Computed values

Q: What does r2SCAN+rVV10//rev-vdW-DF2 give for the reaction Ni(CH2CHCH2)2* → Ni(CH2CHCH2)(CH2CHCH)* + H* on Ni-terminated δ-Ni2Si(100) (axes b < a < c) (remark: this method puts whole depositions too far uphill)?
A: The reaction energy (each species adsorbed separately) is 0.25 eV.

Task: estimate the r2SCAN+rVV10 result for an isolated Ni adatom on H-terminated 4H-SiC(0001) (one H per topmost Si).
Answer: distance to the nearest H atom (at its lowest site) 1.66 Å, height above the clean surface's outermost atom (at its lowest site) -0.18 Å, Bader charge (at its lowest site) -0.02 e and magnitude of its Hirshfeld spin moment (at its lowest site) 0.00 μB

Task: estimate the DFT-PBEsol result for antisite disorder in OsSi (osmium monosilicide) (Pm-3m) (chemical long-range order 0.75 (1 ordered, 0 random), spin-polarized from a ferromagnetic start) (remark: run without spin, though such a defect may be magnetic; the lattice partly rebuilt itself on relaxing; relaxed without spin).
Answer: density of states at the Fermi level 0.26 states/(eV atom) and energy above the perfect crystal 0.224 eV/atom

Q: What does DFT-PBEsol give for Y-doped polar orthorhombic Hf0.75Zr0.25O2 (Pca2₁) with Y on 12.5% of cation sites and charge-compensating vacancies on 3.12% of O sites (zero stress, one Hf21Zr7Y4O62 SQS supercell, coherent switching path through the t-phase) (remark: the same calculation in r2SCAN+rVV10 missed its lab check; real films switch at far lower fields)?
A: The intrinsic coercive field from the path's steepest slope (forward) is 7.6 MV/cm and the intrinsic coercive field from the path's steepest slope (backward) is 3.3 MV/cm.

Task: estimate the DFT-PBEsol result for a 3-atom Bi cluster on bare RuAl(110) (unreacted with the surface) (remark: the same calculation in r2SCAN+rVV10 missed its lab check; the heaped form may be barely stable, or a saddle).
Answer: energy of the heaped or upright form less the flat-lying form 2.81 eV

Task: estimate the RPBE//r2SCAN+rVV10 result for the reaction N-SiH(NH2)2* + NH3 → N-Si(NH2)3* + H2 (co-reactant's ligand exchange; following N-H* + SiH2Cl2 → N-SiH2Cl* + HCl and then N-SiH2Cl* + NH3 → N-SiH2(NH2)* + HCl and then N-SiH2(NH2)* + NH3 → N-SiH(NH2)2* + H2; the grafted Si is bonded to one NH of the surface) on β-Si3N4(0001) surface with 6.0 NH2/nm² and 6.0 NH/nm² (computational cell spanning 1.50 nm^2) (remark: not checked against measurements).
Answer: adsorption energy before reaction (negative if bound) 0.01 eV, reaction energy (from the separated reactants to the separated products) -0.23 eV, reaction energy (from the separated reactants to the separated products, at the best site found) -0.24 eV, reaction energy (from the separated reactants to the adsorbed products, before desorption) -0.22 eV and desorption energy of the gaseous product 0.00 eV

Q: What does harmonic transition-state theory on optB88-vdW//rev-vdW-DF2 give for the reaction Cu(dmap)2* + H* → Cu(dmap)* + Hdmap* on Al-terminated θ-CuAl2(001) (Hdmap: 1-dimethylamino-2-propanol, dmap: 1-dimethylamino-2-propoxide) (remark: the same calculation in rev-vdW-DF2 missed its lab check on barriers)?
A: The log10 of the backward rate constant in s⁻¹ (300 °C, per site at unit coverages) is 5.9.

Task: estimate the ωB97X-D3(BJ) result for the gas-phase ligand-exchange reaction NbH2Cl3 + BH3 → NbH3Cl2 + BH2Cl.
Answer: Nb-Cl distance (reacting bond in the first reactant) 2.30 Å, Nb-Cl Mayer bond order (reacting bond in the first reactant) 1.08, Hirshfeld charge on the Nb in the first reactant 0.67 e, B-H distance (reacting bond in the second reactant) 1.20 Å, B-H Mayer bond order (reacting bond in the second reactant) 0.98 and Hirshfeld charge on the B in the second reactant 0.18 e

Task: estimate the RPBE//r2SCAN+rVV10 result for the reaction O-Co(C5H5)* + H2S → O-Co(SH)* + CpH (co-reactant's ligand exchange; following O-H* + CoCp2 → O-Co(C5H5)* + CpH; the grafted Co is bonded to one O and one OH of the surface) on alpha-cristobalite SiO2 (101) surface, single silanol coverage 4.9 /nm² (1.63 nm² simulation cell) (remark: r2SCAN+rVV10 missed its lab check on barriers; a higher saddle may lie on the way; a spin crossing wasn't calculated; the reference surface isn't in its lowest form).
Answer: activation barrier (from the adsorbed state) 0.58 eV, reverse barrier (from the adsorbed products) 0.41 eV and overall barrier (largest rise from any state to a later one, desorption included) 0.73 eV

Task: estimate the r2SCAN molecular dynamics result for the recoil ejection of GeCl from the surface of Si0.5Ge0.5(100)-(2×1), with one Cl on each dimer atom (kick along the outward normal to the group GeCl as a whole, which has 3 Ge-Si bonds to the surface and whose Ge lies 2.09 Å below the highest atom, 1.22 nm² cell at 0 K, one trajectory after a recoil of 7.903 eV).
Answer: kinetic energy of the GeCl along the normal (at 14.89 fs) 6.97 eV, kinetic energy of the GeCl along the normal (at 30.23 fs) 5.11 eV, kinetic energy of the GeCl along the normal (at 47.64 fs) 3.33 eV, kinetic energy of the GeCl along the normal (at 72.06 fs) 2.31 eV, kinetic energy of the GeCl along the normal (at 95.91 fs) 1.75 eV and kinetic energy of the GeCl along the normal (at 127.71 fs) 1.22 eV

Task: estimate the LAK on r2SCAN geometries result for an O atom (bonded to 3 Ga; 2.23 Å from the defect) at an O vacancy holding one H (charge +1; as H on metal; the missing O was bonded to 1 In and 2 Ga; nearest metals Ga at 1.7 Å, In at 2.1 Å, Ga at 2.3 Å, Ga at 3.2 Å and Ga at 3.4 Å) in amorphous In-Ga oxide (In:Ga = 1:5) (remark: such values missed their lab check; a learned potential made the glass).
Answer: quadrupole coupling C_Q of ¹⁷O 5.22 MHz

Q: What does DFT-r2SCAN give for a tellurium-for-oxygen substitution (TeO) in corundum (alumina) (total magnetization (μB): 0 for q = 0, 1 for q = -1) (remark: one charge is never the lowest (negative U); one charge would lose its carrier to a band; such energies were too low in their lab check)?
A: The vertical photoionization energy (electron release from charge -1) is 2.63 eV and the vertical emission energy if radiative (hole capture at charge -1) is 4.52 eV.

Q: What does HSE06 on r2SCAN+rVV10 geometries give for a 6-layer WS2 multilayer with the stacking sequence AbA CaC AbA CaC AbA BcB (anion positions in capital letters, lowest atomic plane first) (remark: not checked against measurements)?
A: The share of the conduction band minimum on layer 5 from the bottom is 0.00 % and the share of the conduction band minimum on layer 6 from the bottom is 0.00 %.

Task: estimate the HSE06 on r2SCAN geometries result for a Ga atom (bonded to 4 O; 3.36 Å from the defect) at interstitial H (charge -1; as H on metal; nearest metals Zn at 1.6 Å, Zn at 1.8 Å, Zn at 2.6 Å, Ga at 2.9 Å and Ga at 3.4 Å) in amorphous indium gallium zinc oxide with an atomic ratio of In:Ga:Zn = 1:3:6 (remark: such values missed their lab check; a learned potential made the glass; usually not the lowest form at this charge; includes a lasting rearrangement of the glass).
Answer: quadrupole coupling C_Q of ⁷¹Ga -11.1 MHz

Task: estimate the r2SCAN with a full core hole result for an O atom (neighbours In at 2.06 Å (which has 5 O), In at 2.07 Å (5 O), In at 2.15 Å (6 O)) in amorphous In-Ga-Zn oxide (In:Ga:Zn = 3:2:1) (defect-free, quenched sample 8, 1 eV broadening, energy scale calibrated to ZnO's measured peak) (remark: such values missed their lab check; a learned potential made the glass).
Answer: onset of the O K-edge absorption (where the cross-section reaches 0.25 Mb) 531.17 eV, centroid of the O K-edge absorption (over 528 to 548 eV) 538.22 eV, peak energy of the O K-edge absorption (1st of 4 peaks) 532.5 eV, peak energy of the O K-edge absorption (2nd of 4 peaks) 535.4 eV, peak energy of the O K-edge absorption (3rd of 4 peaks) 539.5 eV and peak energy of the O K-edge absorption (4th of 4 peaks) 546.9 eV

Task: estimate the rev-vdW-DF2 result for the elementary step Mo(PF3)6* → Mo(PF3)5* + PF3* on Mo(110) at an O precoverage of 6.8 nm⁻² (periodic surface cell of 1.75 square nanometres) (remark: this method missed its lab check on clean surfaces' barriers).
Answer: activation barrier from the adsorbed reactant 1.44 eV and energy of the transition state relative to the gas-phase reactant 0.85 eV

Task: estimate the DFT-r2SCAN result for substitutional Pb at the Σ9 (221)[1-10] symmetric tilt grain boundary of fcc Cu (coverage of 1 Pb per 0.39 nm² of grain boundary, loaded in tension perpendicular to the boundary at 0 K without Poisson contraction, 80-site bicrystal supercell with a smallest lateral dimension of 5.1 Å and boundaries separated by 12 Å, strain referenced to the pristine bicrystal's length) (remark: a rearranged structure's, as it gave way in part first, so it may depend much on the loading steps).
Answer: distance between the Cu-Cu neighbours that the load stretches most (at the highest stress) 4.20 Å, radius of the largest void, to the nearest nucleus (at the highest stress) 2.4 Å and largest lateral slip between neighbouring atoms (at the highest stress) 1.6 Å

Q: What does r2SCAN+rVV10 on rescaled r2SCAN geometries give for B trapped at a vacancy of Mo in MoN (molybdenum mononitride) (Pnma) (3 N around B, vacancy creation plus B insertion, α-boron and elemental Mo reservoirs) (remark: not checked against measurements; the defect's cell may have distorted, which slightly raises its energy)?
A: The solution energy (without zero-point energy) is 1.85 eV.

Task: estimate the HISS result for a lead-for-zirconium substitution (PbZr) in m-zirconia (total magnetization (μB): 1 for q = -1, 0 for q = -2) (remark: one charge is never the lowest (negative U); the host also self-traps holes; such values missed their lab check).
Answer: emission width at 0 K (hole capture at charge -2) 0.58 eV

Q: What does r2SCAN on r2SCAN+rVV10 geometries give for an O atom (in CO; bonded to C) of reacted W(CO)6 (split into C5O5W (on Ge) and CO (on Ge)) on bare Ge(100), with buckled dimers (p(2×2)) (coverage 0.78 per nm²) (remark: other products may be lower; less sure, as electrons probably drifted into a level that the hole pulls down)?
A: The Bader charge of O (with the core hole, counting its charge) is -0.70 e and the adsorbate's gain of Bader electrons with the core hole (which overstates the charge transfer) is 0.72.

Task: estimate the PBE0-D3(BJ)/SMD//B3LYP-D4 with no outer waters result for the aqueous reduction reaction [TeOF5(OH)]²⁻ + 2 H⁺ + 2 e⁻ ⟶ [TeF5(OH)]²⁻ + H2O (remark: the same calculation in ωB97M-V/SMD missed its lab check; the method's mean absolute error on like measurements is 0.38 V).
Answer: standard reduction potential vs SHE 1.32 V

Q: What does transition-state theory on PBEsol give for an isolated Pd adatom on Zr(0001) (remark: the same calculation in r2SCAN+rVV10 missed its lab check on barriers)?
A: The rate per path of hopping in the easiest direction (25 °C) is 7.1e+07 s⁻¹, the rate per path of hopping in the easiest direction (100 °C) is 5.9e+08 s⁻¹, the rate per path of hopping in the easiest direction (250 °C) is 6.6e+09 s⁻¹ and the rate per path of hopping in the easiest direction (400 °C) is 2.5e+10 s⁻¹.

Q: What does DFT-PBEsol give for SnO2 (P42/mnm) (rutile-type structure, in shear on (010) along [001], other stresses relaxed)?
A: The true shear stress (at 42% shear strain) is 20.9 GPa, the true shear stress (at 45.5% shear strain) is 20.9 GPa and the true shear stress (at 49% shear strain) is 20.2 GPa.

Task: estimate the r2SCAN+rVV10 result for Si2H6 adsorbed on chlorinated m-HfO2(-111) (2.3 nm⁻² terminal Cl, 6.9 nm⁻² bridging Cl) (molecularly adsorbed at 0.76 per nm²).
Answer: shortest nonbonded distance from adsorbate Si to surface Cl 3.69 Å, largest change in Si-Si bond length on adsorption 0.003 Å and largest change in Si-H bond length on adsorption 0.002 Å